Computed values

HSE gives the P<sub>N</sub>–N<sub>i</sub> pair in gallium nitride (GaN) (charge 0, spin 1/2, about Cs symmetry, nucleus: N with 4 Ga at 1.91 to 1.96 Å, 3.03 Å from the atom with the most spin, mean of 2 alike) a ¹⁴N HFC principal value A<sub>ii</sub> (lowest in magnitude) of 8.26 MHz, a ¹⁴N principal hyperfine coupling constant (middle by magnitude) of 8.32 MHz, a largest-magnitude principal value of the ¹⁴N hyperfine tensor of 11.9 MHz and a part of the ¹⁴N hyperfine constant a<sub>iso</sub> due to core-electron spin polarization of -0.94 MHz.